Crystal	Symmetry	Theory	Result
SrCuSbOSe$_{2}$	P2$_{1}$/m	r²SCAN shifted to the HSE06 gap	refractive index at long wavelengths 2.97; electronic permittivity 8.82; refractive index at 589 nm 3.74; birefringence at long wavelengths 0.859; birefringence at 589 nm 1.766; onset of direct absorption at 1 per μm 2.01 eV
ZnIr$_{2}$Te$_{4}$	Fd$\bar{3}$m	r²SCAN shifted to the HSE06 gap+SOC	refractive index at long wavelengths 3.66; electronic permittivity 13.4; refractive index at 589 nm 4.47; onset of direct absorption at 1 per μm 1.26 eV; theoretical onset above band gap 0.53 eV; onset of direct absorption at 10 per μm 1.88 eV
Rb$_{2}$PdCrS$_{4}$	Fddd	r²SCAN+rVV10 shifted to the HSE06 gap	refractive index at long wavelengths 2.62; electronic permittivity 6.85; refractive index at 589 nm 2.98; birefringence at long wavelengths 0.611; birefringence at 589 nm 1.703; onset of direct absorption at 1 per μm 1.36 eV
CsPaV2O8	P-3m1	r²SCAN shifted to the HSE06 gap	refractive index at long wavelengths 1.84; electronic permittivity 3.39; refractive index at 589 nm 1.89; birefringence at long wavelengths 0.061; birefringence at 589 nm 0.059; Abbe number 23
CaLaCrTaO6	Pc	r²SCAN+U shifted to the HSE06 gap	refractive index at long wavelengths 2.09; electronic permittivity 4.38; refractive index at 589 nm 2.16; birefringence at long wavelengths 0.042; birefringence at 589 nm 0.071; Abbe number 19
C$_{12}$H$_{14}$Cl$_{2}$O$_{5}$S	P$\bar{1}$	r²SCAN+rVV10 shifted to the HSE06 gap	refractive index at long wavelengths 1.75; electronic permittivity 3.07; refractive index at 589 nm 1.81; birefringence at long wavelengths 0.194; birefringence at 589 nm 0.232; Abbe number 15
Sr2MgGe2O7	P-421m	r²SCAN shifted to the HSE06 gap	refractive index at long wavelengths 1.69; electronic permittivity 2.85; refractive index at 589 nm 1.71; birefringence at long wavelengths 0.042; birefringence at 589 nm 0.044; Abbe number 50
MnTiF6	R-3	r²SCAN+U shifted to the HSE06 gap	refractive index at long wavelengths 1.58; electronic permittivity 2.50; refractive index at 589 nm 1.61; birefringence at long wavelengths 0.009; birefringence at 589 nm 0.011; Abbe number 25
Cm$_{2}$SeCl$_{4}$	C2/c	r²SCAN+rVV10 shifted to the HSE06 gap	refractive index at long wavelengths 2.10; electronic permittivity 4.42; refractive index at 589 nm 2.16; birefringence at long wavelengths 0.074; birefringence at 589 nm 0.086; Abbe number 26
Tl$_{2}$NiCl$_{5}$	P4/mmm	r²SCAN+U+rVV10 shifted to the HSE06 gap	refractive index at long wavelengths 2.23; electronic permittivity 4.99; refractive index at 589 nm 2.21; birefringence at long wavelengths 0.254; birefringence at 589 nm 0.570; onset of direct absorption at 1 per μm 1.55 eV
Cs2NaInCl6	Fm-3m	r²SCAN+rVV10 shifted to the HSE06 gap	refractive index at long wavelengths 1.71; electronic permittivity 2.92; refractive index at 589 nm 1.73; Abbe number 42; onset of direct absorption at 1 per μm 4.90 eV; theoretical onset above band gap 0.33 eV
C$_{22}$H$_{36}$N$_{6}$NiO$_{2}$S$_{4}$	P$\bar{1}$	r²SCAN+rVV10 shifted to the HSE06 gap	refractive index at long wavelengths 1.90; electronic permittivity 3.60; refractive index at 589 nm 2.34; birefringence at long wavelengths 0.576; birefringence at 589 nm 1.543; onset of direct absorption at 1 per μm 2.27 eV